At the r²SCAN+rVV10 level, In-doped polar orthorhombic HfO₂ (Pca2₁) with In on 12.5% of cation sites and charge-compensating vacancies on 3.12% of O sites (zero stress, one Hf₂₈In₄O₆₂ SQS supercell, best unconstrained minimum-energy path found for switching 32 f.u.) (remark: not checked against measurements; the saddle is unconfirmed; may be too low) shows an energy barrier for polarization reversal of 42.9 meV per formula unit.